Compound & System & Method & Carbon-13 contact hyperfine coupling [MHz] & b(¹³C) (where A∥ = a + 2b) [MHz] & Spin density integrated over the atom's Voronoi cell [electrons] \\
\hline
4H-SiC & Cl–Ga defect pair (Cl$_\text{C}$–Ga$_\text{Si}$), 4H polytype, charge -1, spin 1/2, on the hexagonal site of C and the hexagonal site of Si, about C1 symmetry, nucleus: C with 4 Si at 1.84 to 1.89 Å, 1.84 Å from the atom with the most spin & DD-PBE0 on HSE06 geometries & 20.8 & 2.88 & 0.034 \\
diamond (C) & As–C defect pair (As$_\text{C}$–C$_\text{i}$), charge +2, spin 1/2, about Cs symmetry, nucleus: C with 4 C at 1.35 to 1.55 Å, 2.3 Å from the atom with the most spin & PBEsol on HSE06 geometries & 34.8 & 3.19 & 0.021 \\